Task: estimate the vdW-DF result for Ti4Ta2HfVSi8 (Cmmm).
Answer: ΔHf -0.27 eV/atom

Q: What does MACE-MPA-0 (machine-learned potential) give for Fe9In2GeC3 (P-3m1)?
A: The ΔHf is 0.05 eV/atom.

Task: estimate the PET-OMAD-S (machine-learned potential) result for ordered Ba0.5Ca0.5Si2 (C2221).
Answer: ΔHf -0.39 eV/atom

Task: estimate the DFT (r2SCAN) result for ZrTiNbN3 (P3m1) (remark: doubtful: it includes the strain energy of another functional's geometry).
Answer: ΔHf -1.64 eV/atom

Q: What does DFT (r2SCAN) give for HfZr2GeO8 (Pmmm) (remark: doubtful: it includes the strain energy of another functional's geometry)?
A: The ΔHf is -3.23 eV/atom.

Task: estimate the DFT-LDA result for B3N2P (P3m1) (remark: doubtful: it includes the strain energy of another functional's geometry).
Answer: ΔHf -0.72 eV/atom

Q: What does PBE+D3 give for BiSbSTe2 (C2/m)?
A: The ΔHf is -0.29 eV/atom.

Task: estimate the PET-MAD-S 1.6 (machine-learned potential) result for Cu4BiAsP2S4 (Pm).
Answer: ΔHf -0.24 eV/atom

Q: What does MACE-MPA-0 (machine-learned potential) give for K3NaTeSeO8 (P3m1)?
A: The ΔHf is -1.54 eV/atom.

Q: What does DFT-LDA give for Sr2CuO4 (I4/mmm)?
A: The ΔHf is -2.20 eV/atom.

Q: What does DFT (PBE) give for HfZr4TaNbN7 (Cm)?
A: The ΔHf is -1.54 eV/atom.

Q: What does BLYP give for Sc3In4GaBAl3N12 (P3) (remark: doubtful: it includes the strain energy of another functional's geometry)?
A: The ΔHf is -0.94 eV/atom.